Calculated properties

[DFT (PBEsol)] NbLaPb2S6 in Pmm2: formation energy = -0.9 eV/atom
[rev-vdW-DF2] BN in P-6m2, 2D sheet, 3 layers thick: mean distance to the nearest neighbour = 1.449 Å, height between the outermost atoms = 6.545 Å, mean spacing of the layers = 3.272 Å
[DFT (PBEsol)] InSc2YN4 in Pmm2, neutral Ne interstitial, biaxially strained by +2% in the (001) plane (ordered-cell indices), supercell of 32 atoms: theoretical widest gap near the Fermi level = 0.842 eV, theoretical gap between filled and empty levels = 0.842 eV
[DFT (PBEsol)] RuCo4 in C2/m (remark: doubtful): net magnetic moment = 1.0 μB/atom
[DFT (PBE)] TiZr2HfO8 in I-4 (remark: doubtful: it includes the strain energy of another functional's geometry): energy of mixing from HfZrO4 and ZrTiO4 in the I41/a structure = 1.878 meV/atom
[DFT (r2SCAN)] SnGe9 in Cm, substitutional Ga on the Ge site (site 5 of 9), 1 out of 27 (remark: doubtful): density of states within about 0.4 eV of the Fermi level = 0.108 states/eV per atom
[DFT-LDA] MoWTe4 in C2/m: theoretical band gap = 0.8 eV
[DFT (r2SCAN)] Ti2CrN3 in Immm, (001) surface, 8.8 Å film: net magnetic moment = 0.4 μB/atom
[rev-vdW-DF2] TiSnSe4 in C2/m, sheet, 3 layers (remark: doubtful): cleavage energy = 0.3 J/m2
[HSE06@PBE] InGaSe2 in Cm, sheet, 2 layers: theoretical smallest direct gap = 1.960 eV
[DFT (r2SCAN)] (010)-oriented Ti2GeSi3 surface in P2/c, d_slab = 8.3 Å (remark: doubtful: it includes the strain energy of another functional's geometry): surface energy = 1.5 J/m2
[DFT (r2SCAN)] β-Si3N4: theoretical band gap = 5.0 eV; vs measured: Si3N4 (c (cubic), Fd-3m): band gap 4.8 eV
[DFT-LDA] Sn2Cd2As3P in C2: volume = 27 Å³/atom
[DFT (PBEsol)] SnAlCuO4 in Imma (remark: doubtful): density of states within about 0.4 eV of the Fermi level = 0.258 states/eV per atom, spin polarisation near the Fermi level = -28.36 %
[DFT (PBEsol)] Sn2GeSi3P6, 2D sheet: energy of mixing from GeSiP2 and SnSiP2 as such sheets = 5.967 meV/atom
[DFT (PBE)] ScYCl6 in R3, 2D sheet, layer count 1 (remark: doubtful: it includes the strain energy of another functional's geometry): formation energy = -2.3 eV/atom